Compound	Symmetry	Case	Functional	Result
MgPt5As	P4/mmm, tetragonal	substitutional silver impurity at the magnesium site (AgMg), 1/4 substitution	rSCAN	D(E) averaged from about 0.4 eV below to about 0.4 eV above EF 0.495 states/eV per atom
Y3PdCu2	P4/mmm, tetragonal	-	SCAN+rVV10	D(E) averaged from about 0.2 eV below to about 0.2 eV above EF 0.675 states/eV per atom